First-principles data

HSE06 gives LaZrSbO6 (P312) a calculated smallest direct band-gap energy E_g,dir of 5.08 eV.